{"compound": "H-transfer step from adsorbed CHCH₂OH to the Ru(0001) surface, CHCH₂OH* → CCH₂OH* + H*", "method": "harmonic transition-state theory on RPBE//rev-vdW-DF2", "log10(k1/s⁻¹), forward step, T = 200 °C": 13.0, "log10(k1/s⁻¹), forward step, T = 300 °C": 13.1, "log10(k1/s⁻¹), forward step, T = 400 °C": 13.1, "log10 of the reverse rate constant in s⁻¹ at 300 °C, per site at unit coverages": 8.2}
{"compound": "SiH_ads → H_ads + Si_ads on Si-precovered Rh(211), with 20.6 × 10^14 Si atoms/cm² already on the surface", "system": "1.07 nm² cell", "method": "harmonic transition-state theory on RPBE//rev-vdW-DF2", "remark": "the surface itself rearranges; the layer rearranges into a lower form than its reference; the layer has a lower arrangement that the search missed; the barrier may be too high, as the path starts above the reactants' lowest state; counts from the reactant's rearranged layer; the top may be too high, as its layer is in a higher form than the reactant's; a lower path, on which other bonds change too, may exist", "log10(k1/s⁻¹), forward step, T = 200 °C": -1.2, "log10(k1/s⁻¹), forward step, T = 300 °C": 1.2, "log10(k1/s⁻¹), forward step, T = 400 °C": 2.9}
{"compound": "the reaction Ir(EtCp)(chd)* → Ir(cyclo[CH2CHCHCHCHCH])(EtCp)* + H* on Ir(111) precovered with 7.4 O per nm²", "system": "1.61 nm² cell, chd: 1,3-cyclohexadiene", "method": "harmonic transition-state theory on r2SCAN+rVV10//rev-vdW-DF2", "remark": "the same calculation in rev-vdW-DF2 missed its lab check on clean surfaces' barriers; includes a transfer of charge that depends on the cell, and is probably overstated; an adsorbed state may be short-lived; may be too fast, as any rise to the separated fragments isn't counted", "log10(k1/s⁻¹), forward step, T = 200 °C": 9.5, "log10(k1/s⁻¹), forward step, T = 300 °C": 10.0, "log10(k1/s⁻¹), forward step, T = 400 °C": 10.4}
{"compound": "reaction SiF₂I₂* → SiF₂I* + I* on Ru/Si-terminated CsCl-type RuSi(110)", "method": "harmonic transition-state theory on rev-vdW-DF2", "remark": "this method missed its lab check on barriers; an adsorbed state has a lower form, perhaps behind a barrier; it probably has a faster way to split", "log10(k1/s⁻¹), forward step, T = 200 °C": 11.5, "log10(k1/s⁻¹), forward step, T = 300 °C": 11.9, "log10(k1/s⁻¹), forward step, T = 400 °C": 12.1}
{"compound": "reaction AlI* → Al* + I* on Al/Ni-terminated NiAl(110) precovered with 3.2 I per nm²", "system": "0.94 nm² cell", "method": "harmonic transition-state theory on rev-vdW-DF2", "remark": "this method missed its lab check on clean surfaces' barriers; the barrier may be too high, as the path starts above the reactants' lowest state; an earlier saddle may be higher", "log10(k1/s⁻¹), forward step, T = 200 °C": -0.6, "log10(k1/s⁻¹), forward step, T = 300 °C": 1.8, "log10(k1/s⁻¹), forward step, T = 400 °C": 3.5, "log10 of the reverse rate constant in s⁻¹ at 300 °C, per site at unit coverages": 6.4}
{"compound": "reaction dmap* + H2O* → Hdmap* + OH* on Ni(111)", "system": "Hdmap: 1-dimethylamino-2-propanol, dmap: 1-dimethylamino-2-propoxide", "method": "harmonic transition-state theory on optB88-vdW//rev-vdW-DF2", "remark": "the same calculation in rev-vdW-DF2 missed its lab check on barriers", "log10 of the site-normalized forward rate constant in s⁻¹ at unit coverages, 200 °C": 7.2, "log10 of the site-normalized forward rate constant in s⁻¹ at unit coverages, 300 °C": 7.9, "log10 of the site-normalized forward rate constant in s⁻¹ at unit coverages, 400 °C": 8.4, "log10 of the reverse rate constant in s⁻¹ at 300 °C, per site at unit coverages": 11.4}
{"compound": "elementary step SiHI* + * → SiH* + I* on Mo₃Si(110) with Si termination", "method": "harmonic transition-state theory on r2SCAN+rVV10//rev-vdW-DF2", "remark": "the same calculation in rev-vdW-DF2 missed its lab check on barriers", "log10(k1/s⁻¹), forward step, T = 200 °C": 11.9, "log10(k1/s⁻¹), forward step, T = 300 °C": 12.0, "log10(k1/s⁻¹), forward step, T = 400 °C": 12.1, "log10 of the reverse rate constant in s⁻¹ at 300 °C, per site at unit coverages": 9.8}
{"compound": "reaction Cu(dmap)* → Cu(CH3N(CH3)CH2CH(CH2)O)* + H* on Al-terminated θ-CuAl2(001)", "system": "dmap: 1-dimethylamino-2-propoxide", "method": "harmonic transition-state theory on RPBE//rev-vdW-DF2", "log10(k1/s⁻¹), forward step, T = 200 °C": -3.3, "log10(k1/s⁻¹), forward step, T = 300 °C": -0.4, "log10(k1/s⁻¹), forward step, T = 400 °C": 1.6, "log10 of the reverse rate constant in s⁻¹ at 300 °C, per site at unit coverages": 1.3}
{"compound": "reaction of adsorbed Ti(NH₂)Br₂ to give adsorbed Ti(HBr)(NH)Br on a slab of TiN(100) terminated by N/Ti", "method": "harmonic transition-state theory on RPBE//rev-vdW-DF2", "remark": "probably too high; only an estimate, as no saddle converged", "log10(k1/s⁻¹), forward step, T = 200 °C": -11.8, "log10(k1/s⁻¹), forward step, T = 300 °C": -7.1, "log10(k1/s⁻¹), forward step, T = 400 °C": -3.8, "log10 of the reverse rate constant in s⁻¹ at 300 °C": 10.6}
{"compound": "the reaction CuO(iPr-amd)* → Cu(iPr-amd)* + O* on Cu(111)", "system": "iPr-amd: N,N'-diisopropylacetamidinate", "method": "harmonic transition-state theory on r2SCAN+rVV10//rev-vdW-DF2", "remark": "the same calculation in rev-vdW-DF2 missed its lab check on barriers; the saddle has no imaginary mode on a rigid slab", "log10(k1/s⁻¹), forward step, T = 200 °C": 4.4, "log10(k1/s⁻¹), forward step, T = 300 °C": 5.8, "log10(k1/s⁻¹), forward step, T = 400 °C": 6.9, "log10 of the reverse rate constant in s⁻¹ at 300 °C, per site at unit coverages": 10.3}
{"compound": "the reaction Mo(CH2CHCH2)Cp(CO)2* → Mo(cyclo[CCHCHCHCH])(CH2CHCH2)(CO)2* + H* on Mo(110)", "method": "harmonic transition-state theory on optB88-vdW//rev-vdW-DF2", "remark": "the same calculation in rev-vdW-DF2 missed its lab check on barriers; it probably has a faster way to split", "log10(k1/s⁻¹), forward step, T = 200 °C": 3.2, "log10(k1/s⁻¹), forward step, T = 300 °C": 4.9, "log10(k1/s⁻¹), forward step, T = 400 °C": 6.0, "log10 of the reverse rate constant in s⁻¹ at 300 °C, per site at unit coverages": -3.1, "log10 of the reactive uptake coefficient per gas-surface collision at T = 300 °C": 0.0}
{"compound": "reaction SiOCH(CH2N(CH3)2)(CH3)* → dmap* + Si* on Ni/Si-terminated NiSi(111)", "system": "dmap: 1-dimethylamino-2-propoxide", "method": "harmonic transition-state theory on optB88-vdW//rev-vdW-DF2", "remark": "the same calculation in rev-vdW-DF2 missed its lab check on barriers; a lower path, on which other bonds change too, may exist; a much lower path may exist", "log10(k1/s⁻¹), forward step, T = 200 °C": 1.6, "log10(k1/s⁻¹), forward step, T = 300 °C": 3.6, "log10(k1/s⁻¹), forward step, T = 400 °C": 5.0, "log10 of the reverse rate constant in s⁻¹ at 300 °C, per site at unit coverages": 1.2}
{"compound": "reaction NH₃* + Cl* → NH₂* + HCl* on Si-terminated C54-TiSi₂(111)", "method": "harmonic transition-state theory on optB88-vdW//rev-vdW-DF2", "remark": "the same calculation in rev-vdW-DF2 missed its lab check on barriers", "log10 of the site-normalized forward rate constant in s⁻¹ at unit coverages, 200 °C": 4.1, "log10 of the site-normalized forward rate constant in s⁻¹ at unit coverages, 300 °C": 5.6, "log10 of the site-normalized forward rate constant in s⁻¹ at unit coverages, 400 °C": 6.7, "log10 of the reverse rate constant in s⁻¹ at 300 °C, per site at unit coverages": 9.8}
{"compound": "F-transfer step from adsorbed WOF to the W(110) surface, WOF* → WO* + F*", "method": "harmonic transition-state theory on RPBE//rev-vdW-DF2", "log10(k1/s⁻¹), forward step, T = 200 °C": -2.2, "log10(k1/s⁻¹), forward step, T = 300 °C": 0.4, "log10(k1/s⁻¹), forward step, T = 400 °C": 2.2, "log10 of the reverse rate constant in s⁻¹ at 300 °C, per site at unit coverages": 11.2}
{"compound": "elementary step SiCl₂I* + * → SiClI* + Cl* on NiSi₂(111) with Si termination", "method": "harmonic transition-state theory on r2SCAN+rVV10//rev-vdW-DF2", "remark": "the same calculation in rev-vdW-DF2 missed its lab check on barriers", "log10(k1/s⁻¹), forward step, T = 200 °C": 2.3, "log10(k1/s⁻¹), forward step, T = 300 °C": 4.1, "log10(k1/s⁻¹), forward step, T = 400 °C": 5.4, "log10 of the reverse rate constant in s⁻¹ at 300 °C, per site at unit coverages": 4.1}
{"compound": "reaction SiClCH3(a) → SiCH3(a) + Cl(a) on IrSi(011), Si termination, b < a < c axis convention", "method": "harmonic transition-state theory on r2SCAN+rVV10//rev-vdW-DF2", "remark": "the same calculation in rev-vdW-DF2 missed its lab check on barriers", "log10(k1/s⁻¹), forward step, T = 200 °C": 10.2, "log10(k1/s⁻¹), forward step, T = 300 °C": 10.7, "log10(k1/s⁻¹), forward step, T = 400 °C": 11.1, "log10 of the reverse rate constant in s⁻¹ at 300 °C, per site at unit coverages": 9.9}
{"compound": "IrH(PF₃)₃* → IrH(PF₃)₂* + PF₃* on Al/Ir-terminated IrAl(110)", "method": "harmonic transition-state theory on rev-vdW-DF2", "remark": "this method missed its lab check on barriers; the barrier may be too low, as DFT didn't follow the whole path", "log10(k1/s⁻¹), forward step, T = 200 °C": 4.9, "log10(k1/s⁻¹), forward step, T = 300 °C": 6.4, "log10(k1/s⁻¹), forward step, T = 400 °C": 7.5, "log10 of the reverse rate constant in s⁻¹ at 300 °C, per site at unit coverages": -0.8}
{"compound": "SiH₃(a) → SiH₂(a) + H(a) on the Si-terminated (112) face of the tetragonal polymorph of MoSi₂", "method": "harmonic transition-state theory on rev-vdW-DF2", "remark": "this method missed its lab check on barriers; the saddle has no imaginary mode on a rigid slab", "log10(k1/s⁻¹), forward step, T = 200 °C": 8.9, "log10(k1/s⁻¹), forward step, T = 300 °C": 9.3, "log10(k1/s⁻¹), forward step, T = 400 °C": 9.6, "log10 of the reverse rate constant in s⁻¹ at 300 °C, per site at unit coverages": 7.0}
{"compound": "reaction Si2H6* → 2 SiH3* on Ni-terminated δ-Ni2Si(100) (axes b < a < c)", "method": "harmonic transition-state theory on RPBE//rev-vdW-DF2", "remark": "an earlier saddle may be higher; it probably has a faster way to split", "log10(k1/s⁻¹), forward step, T = 200 °C": 4.2, "log10(k1/s⁻¹), forward step, T = 300 °C": 5.9, "log10(k1/s⁻¹), forward step, T = 400 °C": 7.1, "log10 of the reverse rate constant in s⁻¹ at 300 °C, per site at unit coverages": 0.9, "log10 of the reactive uptake coefficient per gas-surface collision at T = 300 °C": 0.0}
{"compound": "SiClI(ads) → SiI(ads) + Cl(ads) on CoSi(100) with mixed Co/Si termination", "method": "harmonic transition-state theory on rev-vdW-DF2", "remark": "this method missed its lab check on barriers", "log10(k1/s⁻¹), forward step, T = 200 °C": 9.7, "log10(k1/s⁻¹), forward step, T = 300 °C": 10.2, "log10(k1/s⁻¹), forward step, T = 400 °C": 10.5, "log10 of the reverse rate constant in s⁻¹ at 300 °C, per site at unit coverages": 9.6}
{"compound": "reaction OH* → H* + O* on N-terminated ε-TaN(10-11)", "method": "harmonic transition-state theory on rev-vdW-DF2", "remark": "this method missed its lab check on barriers", "log10(k1/s⁻¹), forward step, T = 200 °C": 7.0, "log10(k1/s⁻¹), forward step, T = 300 °C": 8.0, "log10(k1/s⁻¹), forward step, T = 400 °C": 8.7, "log10 of the reverse rate constant in s⁻¹ at 300 °C, per site at unit coverages": -2.3}
{"compound": "RhCl(PF₃)₂* → RhCl(PF₃)* + PF₃* on Al/Rh-terminated RhAl(110)", "method": "harmonic transition-state theory on RPBE//rev-vdW-DF2", "remark": "it probably has a faster way to split; only an estimate, as no saddle converged", "log10(k1/s⁻¹), forward step, T = 200 °C": 7.7, "log10(k1/s⁻¹), forward step, T = 300 °C": 8.8, "log10(k1/s⁻¹), forward step, T = 400 °C": 9.5, "log10 of the reverse rate constant in s⁻¹ at 300 °C, per site at unit coverages": 0.4, "log10 of the reactive uptake coefficient per gas-surface collision at T = 300 °C": 0.0}
{"compound": "the reaction CHCHCHCHCO* → CCHCHCHCO* + H* on Co(0001)", "method": "harmonic transition-state theory on RPBE//rev-vdW-DF2", "log10(k1/s⁻¹), forward step, T = 200 °C": 9.4, "log10(k1/s⁻¹), forward step, T = 300 °C": 10.1, "log10(k1/s⁻¹), forward step, T = 400 °C": 10.6, "log10 of the reverse rate constant in s⁻¹ at 300 °C, per site at unit coverages": 8.7}